Computed values

According to HSE06 hybrid DFT, the (10-10) surface of Zr<sub>3</sub>Pt<sub>2</sub>PdZn<sub>3</sub> [P-62m, #189] (slab thickness = 18.6 Å) (remark: doubtful: it includes the strain energy of another functional's geometry) has a surface energy σ of 2.08 J/m2.

According to PET-MAD-S 1.6 (machine-learned potential), the (10-11) surface of Mg<sub>2</sub>In<sub>3</sub> [R-3m, #166] (slab thickness = 11.5 Å) has a surface energy σ of 0.60 J/m2.

According to PET-OMAD-S (machine-learned potential), the (100) surface of SrZn<sub>3</sub> [C2/m, #12] (slab thickness = 6.1 Å) has a surface energy σ of 0.56 J/m2.

According to r2SCAN+rVV10, the (110) surface of Hf<sub>2</sub>TiNi [P4/mmm, #123] (slab thickness = 4.4 Å) has a surface energy σ of 1.87 J/m2.

According to rev-vdW-DF2, the (101) surface of ordered Ta<sub>0.8</sub>Nb<sub>0.2</sub>Ir [P4/mmm, #123] (slab thickness = 11.3 Å) (remark: doubtful: it includes the strain energy of another functional's geometry) has a surface energy σ of 3.21 J/m2.

According to r2SCAN+rVV10, the (010) surface of Co6GaAl5 [Cmmm] (12.0 Å film) has a surface energy σ of 2.65 J/m2.

According to r2SCAN+SOC, the (001) surface of Sr<sub>2</sub>Au [Pnnm, #58] (slab thickness = 6.7 Å) has a surface energy σ of 0.56 J/m2.

According to DFT (PBEsol), the (001) surface of Pu2Pt [Pnma] (9.2 Å film) has a surface energy σ of 1.19 J/m2.

At the HSE06 hybrid DFT level, the (100) surface of Sr<sub>2</sub>Pd<sub>2</sub>Ga [Fdd2, #43] (slab thickness = 5.1 Å) (remark: doubtful: it includes the strain energy of another functional's geometry) shows a surface energy σ of 0.83 J/m2.

At the r2SCAN meta-GGA level, the (001) surface of La<sub>3</sub>GeS<sub>2</sub> [Immm, #71] (slab thickness = 18.8 Å) shows a surface energy σ of 0.87 J/m2.

At the HSE06 hybrid DFT level, the (10-10) surface of Cr<sub>2</sub>Al [P-3m1, #164] (slab thickness = 3.5 Å) (remark: doubtful: it includes the strain energy of another functional's geometry) shows a surface energy σ of 3.05 J/m2.

At the DFT-LDA level, the (101) surface of BaFe2Si2 [I4/mmm] (15.2 Å film) (remark: doubtful: it includes the strain energy of another functional's geometry) shows a surface energy σ of 1.87 J/m2.

According to PET-OMAD-S (machine-learned potential), the (10-11) surface of Pt2CuIn4 [R-3m] (7.4 Å film) has a surface energy σ of 0.82 J/m2.

According to MACE-MPA-0 (machine-learned potential), the (001) surface of Nb<sub>8</sub>W<sub>2</sub>Mo [C2/m, #12] (slab thickness = 12.2 Å) has a surface energy σ of 2.77 J/m2.

According to vdW-DF-C09, the (0001) surface of Ca2IrZn6 [P-3m1] (17.9 Å film) (remark: doubtful: it includes the strain energy of another functional's geometry) has a surface energy σ of 1.43 J/m2.

At the HSE06 hybrid DFT level, the (001) surface of RuAsTe [P21/c] (11.7 Å film) (remark: doubtful: it includes the strain energy of another functional's geometry) shows a surface energy σ of 1.22 J/m2.

At the optB88-vdW level, the (100) surface of Pb<sub>3</sub>CdS<sub>4</sub> [Imm2, #44] (slab thickness = 6.1 Å) shows a surface energy σ of 0.70 J/m2.

According to r2SCAN meta-GGA, the (11-20) surface of Ir3Si2 [P-3m1] (6.0 Å film) has a surface energy σ of 2.35 J/m2.

According to DFT (PBEsol), the (010) surface of InTiF<sub>5</sub> [Imm2, #44] (slab thickness = 13.4 Å) has a surface energy σ of 0.09 J/m2.

At the optB88-vdW level, the (0001) surface of Y<sub>2</sub>Pd<sub>6</sub>B [R-3m, #166] (slab thickness = 18.5 Å) (remark: doubtful: it includes the strain energy of another functional's geometry) shows a surface energy σ of 1.46 J/m2.

According to r2SCAN meta-GGA, the (101) surface of NiAu<sub>4</sub>Ag [P4/mmm, #123] (slab thickness = 11.1 Å) has a surface energy σ of 1.26 J/m2.

According to DFT (PBEsol), the (010) surface of CdHgZnSe3 [Cm] (4.2 Å film) has a surface energy σ of 0.25 J/m2.

At the DFT (PBEsol) level, the (100) surface of ordered In<sub>0.5</sub>Al<sub>0.5</sub>Se [I4/mcm, #140] (slab thickness = 12.2 Å) shows a surface energy σ of 0.18 J/m2.

At the r2SCAN+SOC level, the (0001) surface of Mg<sub>4</sub>Au<sub>2</sub>Sn [R-3m, #166] (slab thickness = 7.7 Å) shows a surface energy σ of 0.82 J/m2.

At the WC level, the (110) surface of ScVFe<sub>2</sub> [P4/mmm, #123] (slab thickness = 4.1 Å) (remark: doubtful: it includes the strain energy of another functional's geometry) shows a surface energy σ of 2.22 J/m2.

According to DFT (PBEsol), the (001) surface of Sr<sub>3</sub>Au<sub>2</sub>Sn<sub>2</sub> [C2/m, #12] (slab thickness = 22.7 Å) has a surface energy σ of 0.73 J/m2.

According to HSE06 hybrid DFT, the (100) surface of CaNi<sub>2</sub>P<sub>4</sub> [Fddd, #70] (slab thickness = 3.8 Å) (remark: doubtful: it includes the strain energy of another functional's geometry) has a surface energy σ of 0.78 J/m2.

According to PBEsol+D3(BJ), the (100) surface of LaCu<sub>2</sub>GaSn [P4/nmm, #129] (slab thickness = 10.9 Å) (remark: doubtful: it includes the strain energy of another functional's geometry) has a surface energy σ of 1.83 J/m2.

At the MS0 level, the (100) surface of In2Se5 [I4/m] (3.6 Å film) (remark: doubtful: it includes the strain energy of another functional's geometry) shows a surface energy σ of 0.37 J/m2.

At the DFT-LDA level, the (11-20) surface of ordered Cd<sub>0.5</sub>Hg<sub>0.5</sub>S [R3m, #160] (slab thickness = 4.1 Å) shows a surface energy σ of 0.47 J/m2.

According to SevenNet-0 (machine-learned potential), the (11-20) surface of Y<sub>2</sub>SiSe [R-3m, #166] (slab thickness = 10.1 Å) has a surface energy σ of 1.11 J/m2.

According to SevenNet-l3i5 (machine-learned potential), the (100) surface of YPd<sub>2</sub>Ga [Pnma, #62] (slab thickness = 10.9 Å) has a surface energy σ of 1.20 J/m2.